First-principles data

- Ba3RuO7 [P4/mbm, No. 127], (001)-oriented surface, outermost layer a half-occupied layer of O, subsurface BaRuO2 and, on the other side, outermost layer a half-occupied layer of O, subsurface Ba2O: r²SCAN averaged surface energy E_surf 0.56 J/m², isotropic part of the mean tensile surface stress 0.4 N/m